Pd2In3 [P-3m1], substitutional Hf impurity at the Pd site (Hf_Pd), 1 in every 12 substituted by r²SCAN+rVV10 (remark: doubtful) => substitutional energy 2.16 eV
NbRhAs2 [Pnma], (100)-oriented surface, 8.5-Å-thick slab by HSE06 => calculated VBM–CBM gap 0.00 eV
Zr6CoAs2 [P31m], neutral As monovacancy (V_As), relative to the pure elements, supercell of 27 atoms by r2SCAN => defect formation enthalpy ΔH_f 4.94 eV
Mg3Ag2Ga4Al2 [P-3m1], (0001) surface, 12.2 Å film by PBEsol => work function Φ 4.16 eV